First-principles data

r2SCAN+rVV10 gives C16H22F4I2N2 [#2] a me* along [1−10] of 1.1 mₑ and an effective mass of electrons at an angle of 8° to [110] of 3.4 mₑ.
r2SCAN predicts that Sr6YSc(BO3)6 [R-3] has an in-plane electron effective mass m*ab of 5.4 mₑ and an electron mass parallel to the c-axis of 5.0 mₑ.